## gaseous As(OH)3, name: trihydroxyarsine
ωB97M-V without VV10//ωB97X-D3(BJ) results
dipole moment: 1.87 D